First-principles data

Within LDA, Zn3Mg5Se6Te2 in P1, No. 1 (ordering with P1 symmetry, 50% of pairs unlike) is found to have a ΔE relative to the P1 ordered structure (58% unlike pairs) of 14.03 meV atom⁻¹.